Computed values

compound, symmetry, case, functional, cleavage energy [J m⁻²]
STeW, "Cm, No. 8", "two-dimensional (2D) nanosheet, 1-layer slab", PBE+D3(BJ), 0.51